| Crystal | Case | Method | Remark | Result |
|---|---|---|---|---|
| amorphous HfO2 surface bearing 6.7 OH groups per nm² | reaction OH* + Hhfac → hfac* + H2O (Hhfac = hexafluoroacetylacetone (enol)), 1.19 nm² cell, gas at 10 Pa | transition-state theory on optB88-vdW//r2SCAN+rVV10 | not checked against measurements; one patch of a glass that a learned potential made; other bonds change too | log10 k in s⁻¹ for the product desorption step at 250 °C 0.4 |
| clean (0001) surface of ruthenium | reaction [C6H17N2Si]* + Ru(PhEt)(Et-chd) → [C6H17N2Si]Ru(PhEt)* + Et-chd (Ru(PhEt)(Et-chd) = (1-ethyl-1,4-cyclohexadiene)(ethylbenzene)ruthenium) at a full inhibitor layer of bis(dimethylamino)dimethylsilane (bound by SiMe2(NMe2)2 → SiC6H17N2* + ½ H2; 1.9 per nm²), 1.57 nm² cell, gas at 10 Pa | transition-state theory on optB88-vdW//r2SCAN+rVV10 | not checked against measurements; the separated products may be too high; with estimated vibrations | log10 k in s⁻¹ for the product desorption step at 250 °C 7.4 |
| clean (0001) surface of cobalt | reaction [C2H5O]* + HfCl4 → Cl* + [C2H5O]HfCl3 at a full inhibitor layer of ethanol (bound by EtOH → C2H5O* + ½ H2; 5.4 per nm²), less one molecule per cell,, 1.47 nm² cell, gas at 10 Pa | transition-state theory on optB88-vdW//r2SCAN+rVV10 | not checked against measurements; other bonds change too; the reference layer relaxed to a lower form; with estimated vibrations | log10 k in s⁻¹ for the product desorption step at 250 °C 10.8 |
| Ge(100)-(2×1), with one H on each dimer atom | reaction Ge-H* + AsH3 → Ge-AsH2* + H2, 1.28 nm² cell, gas at 10 Pa | transition-state theory on ωB97M-V//r2SCAN+rVV10 | not checked against measurements | log10 k in s⁻¹ for the product desorption step at 250 °C 12.9 |
| clean (111) surface of platinum | reaction C6H15O3Si* → C6H14O3Si + H* at a full inhibitor layer of trimethoxy(propyl)silane (bound by Si(nPr)(OMe)3 → SiC6H15O3* + ½ H2; 1.8 per nm²), 1.67 nm² cell | transition-state theory on r2SCAN+rVV10 | this method missed its lab check on layers' densities and losses | log10 k in s⁻¹ for the product desorption step at 250 °C 4.9 |
| bare Cu(111) | reaction C4H3S* + H2 → thiophene + H* at a full inhibitor layer of thiophene (bound by thiophene → C4H3S* + ½ H2; 4.7 per nm²), 1.48 nm² cell, gas at 10 Pa | transition-state theory on r2SCAN+rVV10 | this method missed its lab check on layers' densities and losses | log10 k in s⁻¹ for the product desorption step at 250 °C 9.9; log10 of the reaction probability at 250 °C -11.8 |
| clean (110) surface of tungsten | reaction C2H5S* + H2O → EtSH + OH* at a full inhibitor layer of ethanethiol (bound by EtSH → C2H5S* + ½ H2; 6.1 per nm²), 1.48 nm² cell, gas at 10 Pa | transition-state theory on r2SCAN+rVV10 | this method missed its lab check on layers' densities and losses | log10 k in s⁻¹ for the product desorption step at 250 °C 5.9; log10 of the reaction probability at 250 °C -12.8 |
| α-cristobalite SiO2(101) slab with 4.9 Si-H terminations per nm² of surface | reaction Mo(CO)6 → Mo(CO)5* + CO, 1.63 nm² cell, gas at 10 Pa | transition-state theory on optB88-vdW//r2SCAN+rVV10 | not checked against measurements | log10 k in s⁻¹ for the product desorption step at 250 °C 13.0 |
| Si(100)-(2×1):H with one H per dimer atom | reaction Si-H* + MoO2Cl2 → Si-Cl* + MoHO2Cl, 1.18 nm² cell, gas at 10 Pa | transition-state theory on HSE06-D3(BJ)//r2SCAN+rVV10 | not checked against measurements; a lower, reacted state exists | log10 k in s⁻¹ for the product desorption step at 250 °C 12.2 |
| clean (110) surface of molybdenum | reaction C2H5* → C2H4 + H* at a full inhibitor layer of iodoethane (bound by EtI → C2H5* + I*; 2.6 per nm²), 1.54 nm² cell | transition-state theory on r2SCAN+rVV10 | this method missed its lab check on layers' densities and losses | log10 k in s⁻¹ for the product desorption step at 250 °C 5.9 |
| OH-terminated wurtzite ZnO(0001) with a bridging hydroxyl density of 5.6 nm⁻² | reaction [C4H9S]* + MoO2Cl2 → Cl* + [C4H9S]MoO2Cl at a full inhibitor layer of butanethiol (bound by BuSH + OH* → C4H9S* + H2O; 5.5 per nm²), less one molecule per cell,, 1.44 nm² cell, gas at 10 Pa | transition-state theory on HSE06-D3(BJ)//r2SCAN+rVV10 | not checked against measurements; in the adsorbed product the ligand only bridges to the surface; other bonds change too; the polar slab has an unscreened field; the separated products may be too high; with estimated vibrations | log10 k in s⁻¹ for the product desorption step at 400 °C 12.8 |
| amorphous Ta2O5 surface bearing 4.7 OH groups per nm² | reaction O-H* + MoCp2H2 → O-MoH(C5H5)2* + H2 (MoCp2H2 = bis(cyclopentadienyl)dihydridomolybdenum), 1.27 nm² cell, gas at 10 Pa | transition-state theory on optB88-vdW//r2SCAN+rVV10 | not checked against measurements; a structure isn't fully relaxed; one patch of a glass that a learned potential made; the slab has a lower form | log10 k in s⁻¹ for the product desorption step at 250 °C 12.7 |
| Si0.5Ge0.5(100)-(2×1) with the dangling bond of each dimer atom saturated by one H | reaction Ge-H* + Si3H8 → Ge-SiH(SiH3)2* + H2, 1.22 nm² cell, gas at 10 Pa | transition-state theory on optB88-vdW//r2SCAN+rVV10 | not checked against measurements; one random arrangement of the alloy | log10 k in s⁻¹ for the product desorption step at 250 °C 12.2 |
| clean TiN(100) surface | reaction [C6H5N]H* + ZnEt2 → [C6H5N]ZnEt* + C2H6 (ZnEt2 = diethylzinc) at a full inhibitor layer of aniline (bound by aniline → C6H6N* + ½ H2; 4.5 per nm²), less one molecule per cell,, 1.78 nm² cell, gas at 10 Pa | transition-state theory on r2SCAN+rVV10 | not checked against measurements; its electronic state is in doubt; with estimated vibrations | log10 k in s⁻¹ for the product desorption step at 250 °C 11.3 |